Calculated properties

At the r2SCAN level, NiPd4Pt2 (space group I4/mmm) shows an E$_{form}$ of -0.07 eV atom⁻¹.

According to r²SCAN+rVV10, LiLaTe2 (space group P3m1) has an E$_{form}$ of -1.57 eV atom⁻¹.

At the r2SCAN level, CuLuPd$_3$RhSc$_4$ (space group P4/nmm, no. 129) shows an E$_{form}$ of -0.78 eV atom⁻¹.

According to r²SCAN+U+rVV10, Cu2Si3O7 (space group P21/m) has an E$_{form}$ of -2.39 eV atom⁻¹.

According to r2SCAN, Ni3Ga2GeSi3 (space group Cm) has an E$_{form}$ of -0.33 eV atom⁻¹.

According to r2SCAN, V4Mo3Tc (space group R-3m) has an E$_{form}$ of -0.22 eV atom⁻¹.

According to r2SCAN, G-phase Co$_{16}$Ge$_7$Zr$_6$ has an E$_{form}$ of -0.40 eV atom⁻¹.

At the r²SCAN+rVV10 level, Mg4In4SnTe12 (space group C2) shows an E$_{form}$ of -0.59 eV atom⁻¹.

According to r2SCAN, AgCsHfTe$_3$ (space group Cmcm, no. 63) has an E$_{form}$ of -0.90 eV atom⁻¹.

At the HSE06 level, BBa$_{12}$Ca$_7$Mo$_8$O$_{48}$Sr$_4$ (space group P1, no. 1) shows an E$_{form}$ of -2.69 eV atom⁻¹.

At the r²SCAN+rVV10 level, In$_7$P$_8$Tl (space group R3m, no. 160) shows an E$_{form}$ of -0.10 eV atom⁻¹.

At the r2SCAN level, zinc selenite (ZnSeO$_3$) (space group Pnma, no. 62) shows an E$_{form}$ of -1.15 eV atom⁻¹. Experiment gives ZnSeO3 (phase not stated) a formation enthalpy of -155.9 kcal/mol (298 K).

At the r2SCAN level, Sc$_4$SiTe$_4$ (space group I4/m, no. 87) shows an E$_{form}$ of -1.03 eV atom⁻¹.

At the r2SCAN level, GeO$_{14}$Pt$_3$Sc$_4$ (space group R$\bar{3}$m, no. 166) shows an E$_{form}$ of -2.30 eV atom⁻¹.

According to r2SCAN, Ga$_6$HZr$_2$ (space group Fm$\bar{3}$m, no. 225) (NSP calculation) has an E$_{form}$ of -0.31 eV atom⁻¹.

At the r2SCAN level, CsHf$_2$InO$_{12}$Rb$_3$SbZr (space group P1, no. 1) shows an E$_{form}$ of -2.57 eV atom⁻¹.

According to HSE06+D3, AuF$_{48}$N$_8$O$_{16}$P$_7$ (space group Cmmm, no. 65) has an E$_{form}$ of -1.75 eV atom⁻¹.

According to r2SCAN, Pd$_8$W (space group I4/mmm, no. 139) has an E$_{form}$ of -0.11 eV atom⁻¹.

According to HSE06, Cd2ZnSe3 (space group Imm2) has an E$_{form}$ of -0.79 eV atom⁻¹.

According to r²SCAN+rVV10, Na$_2$PtSe$_2$ (space group Cmc2$_1$, no. 36) has an E$_{form}$ of -0.95 eV atom⁻¹.

At the r²SCAN+D4 level, As$_4$BiO$_{20}$Sb$_3$ (space group P1, no. 1) shows an E$_{form}$ of -1.33 eV atom⁻¹.

At the HSE06 level, Ca$_2$O$_5$Tl$_2$ (space group Cmc2$_1$, no. 36) shows an E$_{form}$ of -1.68 eV atom⁻¹.

At the r2SCAN level, Ni$_2$O$_{12}$Th$_7$ (space group P$\bar{3}$m1, no. 164) shows an E$_{form}$ of -3.59 eV atom⁻¹.

At the r2SCAN level, As$_2$Na$_2$OTi$_2$ (space group I4/mmm, no. 139) shows an E$_{form}$ of -1.44 eV atom⁻¹.